First-principles data

* tetragonal RhCuAl2 (P4/mmm): PET-OMat-S (machine-learned potential) formation energy per atom -0.64 eV atom⁻¹
* trigonal WMoCSi (P3m1), +2% (0001) biaxial strain, out-of-plane dimension fixed: DFT (PBE) DOS within ~0.2 eV of EF 0.360 states/eV per atom, mean carrier speed at the Fermi energy 4.119 10⁵ m/s, E_strain 17.45 meV/atom, average in-plane stress (tensile positive) 10.57 GPa
* trigonal HfZrTiN3 (P3m1), (0001) biaxial strain, ε = -3%: DFT (PBEsol) a-axis length 3.042 angstrom, c lattice constant 7.837 angstrom, crystallographic density Dx 9.508 g cm⁻³, avg. NN distance rNN 2.163 angstrom, minimum first-shell coordination distance d_min of Zr 2.241 angstrom, longest Zr bond length in the first coordination shell 2.258 angstrom
* cubic NaLiSiH6 (F-43m), under uniaxial strain of +1% in the [111] direction: DFT (PBE) (remark: without LO-TO splitting) ω_max(Γ) 1892 cm^-1